Calculated properties

## W₇PoO₂₄ (P1̄)
r²SCAN+U results
formation energy from the elements: -2.0 eV/atom

## BaLaBiBeS₅ (P2₁2₁2₁)
r²SCAN+rVV10 results
formation energy from the elements: -1.7 eV/atom

## BaCu₂As₂ (I4/mmm)
DFT-r2SCAN results
formation energy from the elements: -0.6 eV/atom

## Ag₁₅GaAl₁₆Te₈S₂₄ (P1)
r²SCANh results
formation energy from the elements: -0.8 eV/atom

## MgTe (Pm-3n)
DFT-r2SCAN results
formation energy from the elements: -0.9 eV/atom
observed: MgTe (wurtzite (B4), P63mc): formation enthalpy -208 kJ/mol (298 K)

## Y₇CuIr₁₆O₄₈ (P31m)
DFT-r2SCAN results
formation energy from the elements: -1.5 eV/atom

## CsSrRu₂Rh₂As₄ (P4̄m2)
DFT-r2SCAN results
formation energy from the elements: -0.8 eV/atom

## Pb₃Gd₂Zr₃O₁₂ (Im3̄m)
DFT-r2SCAN results
formation energy from the elements: -2.8 eV/atom

## MgCo2Al6O12 (I41/amd)
r²SCAN+U+rVV10 results
formation energy from the elements: -3.0 eV/atom

## KLiDy₂Mo₄O₁₆ (C2/c)
r²SCAN+rVV10 results
formation energy from the elements: -2.7 eV/atom

## Ag₂Pt₂O₇ (Fd3̄m)
DFT-r2SCAN results
formation energy from the elements: -0.4 eV/atom

## Li₃Pt(OH)S₂ (Immm)
DFT-r2SCAN results
formation energy from the elements: -1.2 eV/atom

## NaSr₄SnSe₄ (I4̄)
r²SCANh results
formation energy from the elements: -1.9 eV/atom

## NaSiTe₂ (P2₁)
r²SCAN+rVV10 results
formation energy from the elements: -0.5 eV/atom

## ZrPtGe (P6̄m2)
DFT-r2SCAN results
formation energy from the elements: -0.7 eV/atom

## MgPt3B2 (P6222)
DFT-r2SCAN results
formation energy from the elements: -0.4 eV/atom